Computed values

Formula; Space group; System; Functional; Remark; Result
CuCl₃; C2/m, no. 12; -2.4% uniaxial strain along [001]; HISS; -; calculated band gap Eg 1.93 eV
W₅MoSi₂; P-4m2, no. 115; -; HSE12s+SOC; -; calculated band gap Eg 0.00 eV
Na2ZnO2; R-3m; -; HSE06 hybrid DFT; without LO-TO splitting; highest Γ-point phonon frequency 438 cm⁻¹
Au₂GeTe₃; Imm2, no. 44; -; r2SCAN meta-GGA; -; "crystallographic density Dx 7.707 g/cm^3; avg. NN distance rNN 2.671 Å; unit-cell edge length a 4.522 Å; lattice constant b 13.13 Å; c lattice constant 6.165 Å; average Au-site bond length (4 nearest neighbors) 2.718 Å"